Simulation summary

diffusion of the pair of substitutional As and a vacancy on Si sites along the coherent interface of C54 TiSi2(001) with O-terminated α-quartz SiO2(0001) (matched at 1:1 surface cells, rotated by 0.1°, SiO2 strained by -2.9% and -3.4%, with a the shortest axis and c the longest) was studied in RPBE (remark: the same calculation in r2SCAN missed its lab check; an idealized interface), where its migration barrier (along [110]) equals 1.61 eV, its migration barrier (in the plane, perpendicular to [110]) equals 1.61 eV, its migration barrier in the easiest direction minus the bulk's equals 0.91 eV and its migration barrier in the easiest direction minus the bulk's, plus the segregation energy equals -1.49 eV.

Within r²SCAN, Y migration by the vacancy mechanism in TiSi2 in Cmcm (on Ti's site, paired with a vacancy of Ti, axes a < c < b) (remark: not checked against measurements; an upper bound; activation energies built on it missed their lab check) is found to have a migration barrier (within the (010) plane) of 5.64 eV, a upper bound on the migration barrier (in all three dimensions) of 6.54 eV and a top of the highest hop in which the guest moves (above the lowest guest-vacancy pair) of 4.87 eV.

Within HSE06, interstitial antimony diffusion in GaP (gallium phosphide) (path: the lowest for long-range travel, charge -1) (remark: not checked against measurements) is found to have a migration barrier of 1.78 eV.

Oxygen-vacancy-assisted migration of oxygen-site sulfur in tetragonal rutile tin dioxide (path: the lowest for long-range travel along one line, charge +2) was studied in PBEsol (remark: not checked against measurements), where its migration barrier equals 2.02 eV.

Yttrium diffusion by exchange with a vacancy in Al1 Os1 in Pm3̄m (on Al's site, paired with a vacancy of Al) was studied in RPBE on r²SCAN geometries (remark: not checked against measurements; an upper bound; activation energies built on it missed their lab check), where its migration barrier (in all three dimensions) equals 4.01 eV and its top of the highest hop in which the guest moves (above the lowest guest-vacancy pair) equals 3.01 eV.

Within r²SCAN, Mo migration by the vacancy mechanism in Ru2Al3 in I4/mmm (on Ru's site, paired with a vacancy of Ru) (remark: not checked against measurements; an upper bound; activation energies built on it missed their lab check) is found to have a migration barrier (within the (001) plane) of 3.17 eV, a upper bound on the migration barrier (in all three dimensions) of 7.51 eV and a top of the highest hop in which the guest moves (above the lowest guest-vacancy pair) of 2.44 eV.

Within optB86b-vdW on r²SCAN geometries, interstitial rhenium diffusion in RhSi (rhodium silicide) in Pnma (axes b < a < c) (remark: not checked against measurements) is found to have a migration barrier (along [010]) of 1.42 eV, a migration barrier (within the (001) plane) of 2.31 eV, a migration barrier (in all three dimensions) of 2.45 eV, a solution energy at the highest saddle (against bulk Re) of 5.28 eV, an energy of the true interstitial above the lowest form, where it takes a host atom's site of 0.39 eV and a migration barrier as a true interstitial, never resting on a host atom's site of 1.03 eV.

Rh migration by the vacancy mechanism in Mo3Si in Pm-3n (on Mo's site, paired with a vacancy of Mo) was studied in r²SCAN (remark: not checked against measurements; an upper bound; activation energies built on it missed their lab check), where its migration barrier (along [010]) equals 2.99 eV, its upper bound on the migration barrier (in all three dimensions) equals 3.12 eV and its top of the highest hop in which the guest moves (above the lowest guest-vacancy pair) equals 2.01 eV.

Within optB86b-vdW on r²SCAN geometries, Co migration by the vacancy mechanism in AuAl2 in Fm-3m (on Al's site, paired with a vacancy of Al) (remark: not checked against measurements; activation energies built on it missed their lab check) is found to have a migration barrier (in all three dimensions) of 1.23 eV and a top of the highest hop in which the guest moves (above the lowest guest-vacancy pair) of 1.23 eV.

Nitrogen-vacancy-assisted migration of nitrogen-site phosphorus in theta-tantalum nitride (path: the lowest for long-range travel within one plane) was studied in r²SCAN (remark: a doubtful electronic state; not checked against measurements), where its migration barrier equals 5.09 eV.

W migration by the interstitial mechanism in Ta4N3 in I4/mmm (vacancy-ordered rock-salt structure) was studied in optB86b-vdW on r²SCAN geometries (remark: not checked against measurements), where its migration barrier (within the (001) plane) equals 2.49 eV, its migration barrier (in all three dimensions) equals 2.85 eV and its solution energy at the highest saddle (against bulk W) equals 11.30 eV.

diffusion of the pair of substitutional Mg and a vacancy on Si sites in bulk C11b MoSi2 was studied in PBEsol (remark: not checked against measurements), where its migration barrier equals 0.83 eV.

Within r²SCAN, diffusion of the pair of substitutional Cl and a vacancy on Ni sites along the Σ5 (210)[001] symmetric tilt grain boundary in CsCl-type NiAl (remark: not checked against measurements; a lower path may exist) is found to have a migration barrier (along [001]) of 1.63 eV, a migration barrier (along [1-20]) of 2.82 eV, a migration barrier in the easiest direction minus the bulk's of -1.40 eV and a migration barrier in the easiest direction minus the bulk's, plus the segregation energy of -3.19 eV.

Within optB86b-vdW on r²SCAN geometries, calcium diffusion by exchange with a vacancy in HfN (hafnium nitride) in Fm3̄m (on Hf's site, paired with a vacancy of Hf) (remark: not checked against measurements; activation energies built on it missed their lab check) is found to have a migration barrier (in all three dimensions) of 4.79 eV and a top of the highest hop in which the guest moves (above the lowest guest-vacancy pair) of 3.65 eV.

Within PBEsol on r²SCAN geometries, rhenium diffusion by exchange with a vacancy in Zr (zirconium) in P6₃/mmc (on Zr's site, paired with a vacancy of Zr) (remark: not checked against measurements) is found to have a migration barrier (within the (001) plane) of 1.12 eV, a upper bound on the migration barrier (in all three dimensions) of 1.31 eV, a top of the highest hop in which the guest moves (above the lowest guest-vacancy pair) of 1.12 eV and a solute-vacancy binding energy (positive if they attract) of 0.36 eV.

Within RPBE on r²SCAN geometries, germanium diffusion by exchange with a vacancy in ZrC (zirconium carbide) in Fm3̄m (on C's site, paired with a vacancy of C) (remark: not checked against measurements; activation energies built on it missed their lab check) is found to have a migration barrier (in all three dimensions) of 2.75 eV and a top of the highest hop in which the guest moves (above the lowest guest-vacancy pair) of 2.75 eV.

Copper diffusion by exchange with a vacancy in IrSi (iridium monosilicide) in Pnma (on Si's site, paired with a vacancy of Si, axes b < a < c) was studied in r²SCAN (remark: not checked against measurements; activation energies built on it missed their lab check), where its migration barrier (along [010]) equals 0.72 eV, its upper bound on the migration barrier (in all three dimensions) equals 1.63 eV and its top of the highest hop in which the guest moves (above the lowest guest-vacancy pair) equals 0.40 eV.

Interstitial nickel diffusion in CaF₂ (calcium fluoride) in Fm3̄m (path: the lowest for long-range travel, charge 0) was studied in PBEsol (remark: not checked against measurements), where its migration barrier equals 0.53 eV, its migration volume (positive if pressure raises the barrier) equals -9.3 Å³, its slope of the migration barrier with tensile biaxial strain in the (001) plane (minimum over orientations) equals 53 meV/%, its slope of the migration barrier with tensile biaxial strain in the (001) plane (maximum over orientations) equals 111 meV/%, its slope of the migration barrier with tensile strain under uniaxial stress along [110] (minimum over orientations) equals 12 meV/% and its slope of the migration barrier with tensile strain under uniaxial stress along [110] (maximum over orientations) equals 45 meV/%.

Vanadium diffusion by exchange with a vacancy in TiB₂ (titanium diboride) in P6/mmm (on Ti's site, paired with a vacancy of Ti) was studied in PBEsol on r²SCAN geometries (remark: not checked against measurements; activation energies built on it missed their lab check), where its migration barrier (within the (001) plane) equals 6.38 eV, its upper bound on the migration barrier (in all three dimensions) equals 8.89 eV and its top of the highest hop in which the guest moves (above the lowest guest-vacancy pair) equals 6.38 eV.

Within PBEsol on r²SCAN geometries, Pt migration by the interstitial mechanism in VN in P-6m2 (remark: not checked against measurements) is found to have a migration barrier (in all three dimensions) of 1.23 eV and a solution energy at the highest saddle (against bulk Pt) of 15.19 eV.

diffusion of the pair of substitutional Ta and a vacancy on Al sites along the coincidence interface of Al3Sc(111) with O-terminated α-quartz SiO2(0001) (matched at 3:4 surface cells, rotated by 30°, SiO2 strained by 1.7% and 1.7%) was studied in PBEsol (remark: the same calculation in r2SCAN missed its lab check; an idealized interface; a lower structure may exist), where its migration barrier (along [10-1]) equals 3.18 eV, its migration barrier (along [-12-1]) equals 3.18 eV, its migration barrier in the easiest direction minus the bulk's equals 1.68 eV and its migration barrier in the easiest direction minus the bulk's, plus the segregation energy equals -0.41 eV.

Titanium-vacancy-assisted migration of titanium-site palladium in C1 N1 Ti2 in I4₁/amd (an ordered alloy) was studied in RPBE on r²SCAN geometries (remark: not checked against measurements; activation energies built on it missed their lab check), where its migration barrier (in all three dimensions) equals 3.48 eV and its top of the highest hop in which the guest moves (above the lowest guest-vacancy pair) equals 1.49 eV.

Calcium diffusion by exchange with a vacancy in Re (rhenium) in P6₃/mmc (on Re's site, paired with a vacancy of Re) was studied in optB86b-vdW on r²SCAN geometries (remark: not checked against measurements), where its migration barrier (in all three dimensions) equals 1.86 eV and its top of the highest hop in which the guest moves (above the lowest guest-vacancy pair) equals 0.02 eV.

Within RPBE on r²SCAN geometries, Al migration by the vacancy mechanism in NbSi2 in P6222 (on Si's site, paired with a vacancy of Si) (remark: not checked against measurements; activation energies built on it missed their lab check) is found to have a migration barrier (along [001]) of 0.76 eV, a upper bound on the migration barrier (in all three dimensions) of 0.91 eV and a top of the highest hop in which the guest moves (above the lowest guest-vacancy pair) of 0.72 eV.